First-principles data

NaSrLaBr6 [P-31c] by r²SCAN => net magnetization 0.0 μB/atom
Ti2Tc [#139] by r²SCAN => minimum over directions of the r2SCAN phonon-limited resistivity ρ at 300 K 43.55 uOhm cm, resistivity ratio of the least conductive to the most conductive direction at the r2SCAN level 1.45, phonon-limited resistivity at 77 K from the Ziman formula (r2SCAN) 6.57 uOhm cm, temperature coefficient of the phonon-limited resistivity at 300 K in r2SCAN 0.369 % per K, Drude mean free time of electrons at 300 K from the r2SCAN functional 4.6 fs, plasma energy ħω_p (r2SCAN) 4.70 eV